r2SCAN meta-GGA gives an In atom (with a share of the trapped electrons; neighbours O at 2.04, 2.10 and 2.25 Å; nearest metal Zn at 2.83 Å; 1.65 Å from the defect) at an O vacancy (charge 0; the missing O was bonded to 2 In and 2 Zn; nearest metals In at 1.6 Å, Zn at 1.8 Å, Zn at 2.1 Å, In at 2.3 Å and Ga at 3.7 Å) in amorphous In-Ga-Zn-O (In:Ga:Zn = 5:1:6) (remark: such values missed their lab check, which had only other elements; a learned potential made the glass) a nuclear quadrupole interaction constant C_Q(¹¹⁵In) of 310 MHz and a quadrupole asymmetry parameter η of 0.77.
r²SCAN+rVV10 on rescaled rev-vdW-DF2 geometries predicts that one I dopant at a first-layer Rh lattice site of the Rh(100) slab (I does not stay on-site when relaxed) (remark: the same calculation in rev-vdW-DF2 missed its lab check on pure metals; metastable, as the impurity lies lower away from the site) has a substitution energy of I for Rh (I referenced to gas-phase HI minus ½ H2, Rh to solid Rh) of -1.96 eV and an E_segr from a like site at 3.7 Å depth to this site (negative if exothermic) of -4.40 eV.
PBE0-D3(BJ) on r²SCAN+rVV10 geometries predicts that one Ar atom in phosphosilicate glass with one P to eight Si (modelled as Si32P4O74) (at one cell's bottleneck, in a ring of 11 Si, 1 P and 12 O atoms, centred 2.11 Å from the nearest atom of the undisturbed glass, closest contact Ar to O 2.59 Å) (remark: not checked against measurements; the glass is a bond-switching model) has a permeation energy barrier ΔE_perm (top of the easiest pathway through the glass, with the free gas as zero) of 1.06 eV and a diffusion barrier (highest point on the lowest-barrier path through the glass, relative to the lowest-energy site) of 1.31 eV.
PBE0-D3(BJ) predicts that gaseous VCp2 has a ΔE(BS doublet − quartet) of 69.2 kJ/mol.
r²SCAN+rVV10 gives (cyclopentadienyl)tris(dimethylamido)hafnium adsorbed on a full inhibitor layer of hexafluoroacetylacetone (enol) (bound by Hhfac → C5HO2F6* + ½ H2; 2.5 per nm²), less one molecule per cell, on bare Ru(0001) (1.57 nm² cell) a shortest C–Ru distance between the molecule and the surface (C in the molecule, Ru in the surface) of 2.18 angstrom, a d_min(Hf_molecule–F_inhibitor) of 2.36 angstrom, a z-position of the precursor Hf relative to the top heavy atom of the undisturbed layer of 0.5 angstrom and a net molecular charge in the adsorbed state (Bader partitioning) of 0.51 e.
optB88-vdW//rev-vdW-DF2 gives the reaction CH3NH2* → CH3* + NH2* on Si-terminated NbSi2(10-12) (remark: not checked against measurements; the surface itself rearranges) a ΔE_rxn (species adsorbed separately) of -1.32 eV.
TASK gives oxygen vacancy near the a-SiO2/a-InGaZnO4 interface (model 2) (at a depth of 5.5 Å in amorphous InGaZnO4 from interface 2, with 3 Ga and 1 In nearest neighbors) (remark: one site in one model; one charge is only metastable; the glass itself may hold the carrier; not converged with the cell's size; a lower structure may be missing; the same calculation in HSE06 missed its lab check) a (+2/+1) charge transition level above the a-InGaZnO4 VBM of 3.11 eV and a (+2/0) charge transition level above the a-InGaZnO4 VBM of 2.66 eV.
r²SCAN+rVV10 predicts that the reaction HfCl4 → HfCl3* + Cl* at a full inhibitor layer of trimethoxy(phenyl)silane (bound by SiPh(OMe)3 + H* → SiC8H11O2* + CH4O; 2.5 per nm²) on a-HfO2 (6.7 OH/nm²) (in-plane cell area 1.19 nm²) (remark: an unconfirmed saddle; one patch of a glass that a learned potential made) has a q_Bader of the reacting O atom at the transition state of -1.37 e and a q_Bader of the reacting Cl atom at the transition state of -0.72 e.
ωB97M-V//ωB97X-D3(BJ) predicts that the SiHBr⁻ + H dissociation channel of electron attachment to an isolated SiH2Br molecule (remark: not checked against measurements) has a thermodynamic threshold energy at 0 K of 1.18 eV.
LAK on r²SCAN geometries predicts that an O atom (neighbours Ga at 2.03 Å (which has 4 O), In at 2.15 Å (6 O), In at 2.29 Å (5 O), In at 2.37 Å (6 O); 2.38 Å from the defect) at an O vacancy (charge +1; the missing O was bonded to 1 In, 1 Ga and 1 Zn; nearest metals Ga at 1.6 Å, Zn at 1.8 Å, In at 2.0 Å, Zn at 3.4 Å and In at 3.4 Å) in a-InGaZnO4 (cooling rate 3 K/ps) (remark: not checked against measurements; a learned potential made the glass; this form is never the stable one in HSE06) has a ¹⁷O a_iso of -128 MHz, a ¹⁷O HFC tensor principal value of least magnitude of -109 MHz, a ¹⁷O hyperfine principal value (intermediate in magnitude) of -110 MHz and a principal value of A(¹⁷O) with the largest magnitude of -166 MHz.
r²SCAN on HSE06 geometries predicts that Co substituting for In (CoIn) in bixbyite In2O3 (Ia-3, cubic) (charge +1, spin 1/2, on the In site with 6 O at a mean 2.18 Å, about S6 symmetry, nucleus: In with 6 O at 2.17 to 2.21 Å, 5.07 Å from the atom with the most spin, mean of 6 alike) (remark: the isotropic part lacks core polarization) has a Fermi contact hyperfine parameter a of ¹¹⁵In of -0.85 MHz and an axial hyperfine parameter b for indium-115 (with A∥ = a + 2b) of 0.12 MHz.
r²SCAN-D4//ωB97X-D3(BJ) gives the abstraction reaction MoBr4 + CH3 → MoBr3 + CH3Br in the gas phase (remark: the same calculation in ωB97M-V missed its lab check on activation energies; the saddle lies below the separated products) an activation enthalpy ΔH‡ at 298 K (quartet pathway, relative to isolated reactants) of 11.4 kJ/mol.